Computed values

| formula | space group | system | theory | remark | substitution energy [eV] |
|---|---|---|---|---|---|
| Ga7PAs2Sb4 | Cm | S substituting for As (site 2 of 2), 1 in 6 | LDA | doubtful: it includes the strain energy of another functional's geometry | -0.15 |
| TaWS2Se2 | P3m1 | In substituting for W, 1 in 4 | r2SCAN+D3(BJ) | - | 3.87 |
| rhombohedral As1 Ga1 S1 Zn1 | R3m, #160 | Ga-site Sn (Sn_Ga), 1 in 13 | HSE06 | doubtful: it includes the strain energy of another functional's geometry | 2.32 |
| cubic F6 Na1 Re1 | Fm-3m, #225 | Re-site Mo (Mo_Re), 1 in 4 | r²SCAN | doubtful: the run may have ended in a false, metastable or unconverged electronic or spin state | -2.17 |
| HfZrSe2Te2 | P-3m1 | Bi substituting for Se (next to 3 Hf), 1 in 16 | r2SCAN+SOC | doubtful: it includes the strain energy of another functional's geometry | 2.67 |
| tetragonal Ag3 Ba1 Sn1 | I4mm, #107 | Ag-site Cu (Cu_Ag) (5-fold site), 1 in 15 | PBEsol | - | 0.24 |
| orthorhombic As4 Au3 Ba2 Cu1 | C222, #21 | As-site P (P_As) (site 3 of 3), 1 in 12 | PET-MAD-S 1.6 (machine-learned potential) | - | -0.08 |
| α-PbO2-type GeO2 | - | Ge-site Pt (Pt_Ge), 1 in 16 | TM | doubtful: it includes the strain energy of another functional's geometry | 4.00 |
| rhombohedral Ca1 Mg1 O8 Sc4 | R3m, #160 | Sc-site Ti (Ti_Sc) (4-fold site), 1 in 16 | HSE06 | doubtful: it includes the strain energy of another functional's geometry | 2.07 |
| SrY3Zn4 | P4/mmm | Ba substituting for Sr, 1 in 4 | PET-OMat-S (machine-learned potential) | - | 0.48 |
| Hf1 Mo1 Se8 Sn2 | - | Sn-site Bi (Bi_Sn) in a sheet, 1 in 6 | PET-MAD-S 1.6 (machine-learned potential) | doubtful: the cells may differ in a second way, such as a distortion that only some of them made, so their differences needn't come from the stated change | 0.40 |
| monoclinic Ra1 S2 | C2/c, #15 | S-site Se (Se_S), 1 in 16 | r²SCAN | - | 0.16 |
| Mn5Si3-type Zr5Si3 | - | Si-site Sn (Sn_Si), 1 in 12 | HSE06 | - | 0.99 |
| Zn3V2O8 | Cmce | Te substituting for V, 1 in 4 | PBEsol | - | 6.20 |
| cubic Cu3 O4 Sr1 | Pm-3n, #223 | Cu-site Sb (Sb_Cu), 1 in 12 | r²SCAN | doubtful | -0.33 |
| Al1 N1 | - | Al-site Na (Na_Al), 1 in 24 | PBEsol | - | 7.27 |